Calculations on Mg3RhW4O16 (#2) with r2SCAN+U yield a density of 7.32 g/cm³ and an energy above competing phases of 36 meV/atom.
Calculations on Na3SbO (Pnnm) with r2SCAN+rVV10 yield a density of 2.93 g/cm³ and a cohesive energy of 2.86 eV/atom.
Calculations on Pd2AgHg (Amm2) with r2SCAN yield a density of 12.91 g/cm³, an energy above competing phases of 37 meV/atom, a cohesive energy of 3.03 eV/atom and a states at Fermi level of 0.32 per eV per atom.
Calculations on GeSi4H2Br (C2/m) with r2SCAN+rVV10 yield a density of 2.75 g/cm³, an energy above competing phases of 57 meV/atom and a cohesive energy of 3.78 eV/atom.